First-principles data

Calculations on a single In adatom on Pd(111) with DFT-PBEsol yield a d_min(adatom–Pd) at the lowest-energy adsorption site of 2.65 Å, a height above the topmost atom of the clean surface at the most stable adsorption site of 2.11 Å, a Bader charge at the preferred adsorption site of 0.55 e, a magnitude of the Hirshfeld atomic spin population N↑ − N↓ of the adatom at the minimum-energy site of 0.00 μ_B and a hcp−fcc hollow-site energy difference of -0.027 eV.